1. Gd-doped monoclinic Hf₀.₅Zr₀.₅O₂ (P21/c) with Gd on 6.25% of cation sites and charge-compensating vacancies on 1.56% of O sites, clamped to the polar phase's (001) plane at -2% biaxial strain, in its own lowest orientation, one quasi-random Hf15Zr15Gd2O63 cell: r2SCAN+rVV10 mean Z* of Gd 3.96 e, mean Z* of Hf 5.15 e, mean Z* of Zr 5.24 e, mean Z* of O -2.60 e
2. an isolated pair of neutral C and Lu atoms, lowest electronic state found, spin-unrestricted: scalar-relativistic r2SCAN expectation value of the total spin-squared operator S² at r = 0.5 Å 0.75, expectation value of the total spin-squared operator S² at r = 0.6 Å 0.75, expectation value of the total spin-squared operator S² at r = 0.7 Å 0.76, expectation value of the total spin-squared operator S² at r = 0.8 Å 0.76, expectation value of the total spin-squared operator S² at r = 0.9 Å 0.76, expectation value of the total spin-squared operator S² at r = 1 Å 0.75
3. gas-phase reaction Rh(acnac)3 → Rh(acnac)2 + acnac, acnac: 4-methylamino-3-penten-2-onato: ωB97M(2)//PBE0-D3(BJ) (remark: not checked against measurements) DH_298 (bond dissociation enthalpy) 309.6 kJ mol⁻¹
4. Si(111), with one OH on each top Si atom, surface O atom (bonded to Si, and to Hf of the adsorbate; 0.1 Å below the adsorbate-free surface's top heavy atom) beside the adsorbed product of the step O-H* + HfCl4 → O-HfCl3* + HCl, coverage 0.87 per nm²: r2SCAN on r2SCAN+rVV10 geometries (remark: an idealized termination; the product may have lower forms) ground-state q_Bader(O) -1.44 e, QTAIM charge of O in the presence of the core hole, including the hole's charge -0.86 e
5. free-standing (110) slab of polar orthorhombic (Pca21) ZrO₂ with 8 cation layers, polar axis c, in-plane lattice relaxed, with areas as cut, bare: HSE06 on r2SCAN+rVV10 geometries (remark: not checked against measurements; the k-mesh can miss a band edge) VBM depth below the mean vacuum level of the two faces 6.61 eV, average electron affinity (EA) of the top and bottom surfaces 1.48 eV, calculated band gap (counting any surface states) 5.12 eV
6. the gas-phase dissociative electron attachment e⁻ + Mo(CO)(NO) → Mo(CO) + NO⁻: r2SCAN-D4//ωB97X-D3(BJ) (remark: not checked against measurements; a ground state's spin is unsure) 0 K thermochemical threshold energy 2.96 eV
7. amorphous form of InGaZnO₄, O atom (bonded to 2 In, 1 Ga and 1 Zn; 3.37 Å from the defect) at interstitial H (charge +1; as a hydroxyl; nearest metals In at 2.5 Å, In at 2.7 Å, Ga at 2.7 Å, Ga at 2.9 Å and In at 3.1 Å): r2SCAN meta-GGA (remark: not checked against measurements; a learned potential made the glass; without the cell's charged background, about 0.2 eV higher per unit of positive charge; with the core hole its sign may differ) initial-state contribution to the O 1s binding energy shift from the average over O atoms in the defect-free film 0.53 eV, defect-induced initial-state shift in the O 1s binding energy of the same atom 0.16 eV
8. the gas-phase dissociative ionization e⁻ + Zr(CH2Ph)Cl3 → ZrCl3⁺ + CH2Ph + 2 e⁻: PBE0-D3(BJ)//ωB97X-D3(BJ) (remark: not checked against measurements) 0 K thermochemical threshold energy 10.45 eV
9. La/Ta co-doped tetragonal ZrO₂ (P42/nmc) with 6.25% La and 6.25% Ta on the cation sites, clamped to the polar phase's (001) plane at 0% biaxial strain, in its own lowest orientation, one quasi-random Zr28La2Ta2O64 cell: HSE06 on r2SCAN+rVV10 geometries (remark: not checked against measurements) calculated band gap (counting any defect levels) 5.53 eV
10. BN (F4̄3m), carbon–vacancy defect pair (C_N–Vac_B), charge -2: r2SCAN meta-GGA (remark: such values missed their lab check, which had only other elements) B 1s core-electron binding energy shift ΔCEBE referenced to defect-free bulk (initial-state model, mean of 3 atoms at a distance of 1.9 Å from the defect centre) -1.92 eV, B 1s core-electron binding energy shift ΔCEBE referenced to defect-free bulk (initial-state model, mean of 3 atoms at a distance of 2.7 Å from the defect centre) -1.71 eV, B 1s core-electron binding energy shift ΔCEBE referenced to defect-free bulk (initial-state model, mean of 3 atoms at a distance of 3.2 Å from the defect centre) -1.57 eV
11. otherwise clean mixed-dimer InP(001)-(2×4) surface, reaction AsH2C(CH3)3(g) + CH3* → AsHC(CH3)3* + CH4(g) (exchange with a surface group; the molecule's H atom bonds to the surface group's C atom, and the rest of the molecule stays on the surface) at a surface In atom, a neighbouring P bears H, 2.77 nm² cell: r2SCAN+rVV10 TS distance between the H and C atoms that become bonded 1.47 Å, R(As-H) in the transition-state geometry, bond broken 1.85 Å, R(In-C) in the transition-state geometry, bond broken 2.39 Å, νi(TS), lower bound 1237 cm⁻¹
12. amorphous HfO2 with 6.7 OH per nm², N atom (in C8H25N4Sn; bonded to 2 C and Sn; accepting an H bond from O) of reacted Sn(NMe2)4 (turned into C8H25N4Sn (with H from the slab, on Hf and O)), coverage 0.84 per nm²: HSE06 ΔSCF on r2SCAN+rVV10 geometries (remark: its lab check passed, but had no case like this; one small patch, and a learned potential made the glass; other products may be lower) binding energy Eb of the nitrogen 1s level with respect to the vacuum level of the surface without adsorbates (calibrated to one measured line) 402.91 eV
13. the gas-phase protolysis Ir(CH2CHCH2)(CO)3 + N2H4 → Ir(NH2NH)(CO)3 + CH3CHCH2: transition-state theory with Eckart tunneling on PBE0-D3(BJ)//ωB97X-D3(BJ) (remark: the same calculation in ωB97M-V missed its lab check on rates) log₁₀[k∞(100 °C)/(cm³ molec⁻¹ s⁻¹)] -21.8, log₁₀[k∞(200 °C)/(cm³ molec⁻¹ s⁻¹)] -20.4, log₁₀[k∞(300 °C)/(cm³ molec⁻¹ s⁻¹)] -19.4, log₁₀[k∞(400 °C)/(cm³ molec⁻¹ s⁻¹)] -18.6
14. bare W(110) surface versus an amorphous Si₃N₄ surface with 4.3 NH₂ per nm² and 4.3 NH per nm², initial uptake of MoCl5 after the inhibitor C6H6 (100 Pa; a layer with a one-molecule gap in each cell wherever it stays), precursor at 10 Pa: transition-state theory on r2SCAN+rVV10 (no better than guessing on published processes) (remark: this method missed its lab check on sticking probabilities; first steps on ideal surfaces, not a film's selectivity; one patch of a glass that a learned potential made; the slab has a lower form; this approach missed its lab check on selectivity; uptake on Si3N4 may be too high; uptake on W(110) may be too high) log10 uptake rate on W(110) minus log10 uptake rate on Si₃N₄ at 250 °C 0.0, log10 uptake rate on W(110) minus log10 uptake rate on Si₃N₄ at 400 °C 0.1, log10 uptake rate on W(110) minus log10 uptake rate on Si₃N₄ at 550 °C 0.5
15. Ir(CH₂CCH₂)(CO)₃* dissociation into Ir(CO)₃* and CH₂CCH₂* on Ir(211): harmonic transition-state theory on r2SCAN+rVV10//rev-vdW-DF2 (remark: the same calculation in rev-vdW-DF2 missed its lab check on barriers) log10 of the rate constant of the forward reaction in s⁻¹ at 200 °C 8.8, log10 of the rate constant of the forward reaction in s⁻¹ at 300 °C 9.5, log10 of the rate constant of the forward reaction in s⁻¹ at 400 °C 10.0, base-10 logarithm of the per-site reverse rate constant in s⁻¹ at 300 °C and unit coverages -2.1
16. HF-promoted aqueous-phase hydrolysis of the Si-O linkage in the SiF₃-OSiH₃ cluster representing SiO₂, 3 further explicit waters, etchant at 1 mol/L, an alternative to the lowest path found, associative path: ωB97M-V/C-PCM//B3LYP-D4 (remark: this method missed its lab check) largest free energy barrier at 25 °C measured from the reactants or any preceding minimum 54.9 kJ mol⁻¹
17. V (Im3̄m), one oxygen atom captured by a single vacancy, O next to 5 V, including the vacancy's formation, O taken from O2 gas: PBEsol on rescaled r2SCAN geometries (remark: not checked against measurements; run without spin, though r2SCAN would give the crystal moments) solution energy E_sol excluding zero-point energy -2.47 eV, solution energy including r2SCAN zero-point energy -2.43 eV
18. gaseous MoCp2(NH2), name: amidobis(cyclopentadienyl)molybdenum: binary-encounter-Bethe (BEB) theory on Hartree-Fock orbitals with an ωB97M-V threshold (remark: not checked against measurements; Hartree-Fock's electronic state may differ from DFT's) electron-impact total ionization cross section (TICS) at 50 eV 28.9 Å², electron-impact total ionization cross section (TICS) at 70 eV 30.4 Å², electron-impact total ionization cross section (TICS) at 100 eV 29.4 Å², electron-impact total ionization cross section (TICS) at 200 eV 23.3 Å², electron-impact total ionization cross section (TICS) at 500 eV 13.6 Å², electron-impact total ionization cross section (TICS) at 1000 eV 8.27 Å²
19. H-terminated Si₀.₅Ge₀.₅(100)-(2×1) (one H per dimer atom), band of the rock of CH3 bonded to N (mixed with the antisymmetric deformation of CH3 bonded to N; the highest in wavenumber of 3 such; 3 modes per cell) at the reacting site after the step Si-H* + Hf(NMe2)4 → Si-Hf(NMe2)3* + HNMe2, 1.2 nm² cell: r2SCAN+rVV10 (remark: one random arrangement of the alloy; the product may have lower forms) weight of the assigned motion in the band 58 %
20. benzene adsorbed on amorphous Si3N4 with 4.3 NH2 and 4.3 NH per nm², coverage 0.86 per nm², intact: r2SCAN+rVV10 (remark: one small patch, and a learned potential made the glass; the surface is metastable, as it has a lower form) Bader net charge on the adsorbed molecule or its fragments -0.01 e, E_vac(after adsorption) − E_vac(before adsorption) 0.08 eV
21. short-circuited Zr/wz-GaN/Zr heterostructure with all layers (0001)-oriented, 8 cation planes thick, hcp Zr strained to fit the film, single domain, at the interface that the polarization points toward: r2SCAN+rVV10 (remark: not checked against measurements; an electrode reconstructed; an interface reacted; the film reconstructed here) d(outermost film cations–first electrode plane) 2.29 Å, electrode rumpling (first atomic layer) 0.00 Å, net Bader charge on the half of the electrode adjacent to the interface 27.96 e/nm², ⟨q_Bader⟩ of the film's outermost N atoms -1.92 e, signed distance from the film's outermost cation plane to its outermost nitrogen atom (outward positive) 3.57 Å
22. Si₂Ti (Cmcm), bound H–vacancy pair, with the vacancy on the Si site,, the lowest of the inequivalent Si sites: PBEsol on rescaled r2SCAN geometries (remark: not checked against measurements) log₁₀ cv for 50% H trapping at 100 °C (cv in vacancies per host atom) -15.6, log₁₀ cv for 50% H trapping at 400 °C (cv in vacancies per host atom) -8.8, log₁₀ cv for 50% H trapping at 800 °C (cv in vacancies per host atom) -5.6
23. Cu monomer on Cu(111): DFT (PBEsol) (remark: the same calculation in r2SCAN+rVV10 missed its lab check on metal adatoms) ΔE_ads from the free atom (negative = exothermic) -3.116 eV
24. LaPt₂Si₂ (P4/nmm), r2SCAN structure: r2SCAN with spin–orbit coupling + Boltzmann transport with a constant relaxation time (remark: the same calculation in r2SCAN missed its lab check on Hall coefficients for a constant mean free path; the mean Hall coefficient's sign depends on the scattering that is assumed; so anisotropic that a polycrystal's value can lie far from the mean) weak-field ordinary Hall coefficient at 295 K with the magnetic field along the a axis -0.219 ×10⁻¹⁰ m³/C, ordinary Hall resistivity per unit field ρH/B at 295 K for weak B along c (negative for electron-like conduction) -0.605 ×10⁻¹⁰ m³/C, ordinary Hall effect (OHE) coefficient averaged over orientations at 295 K (weak field, negative for electrons) -0.348 ×10⁻¹⁰ m³/C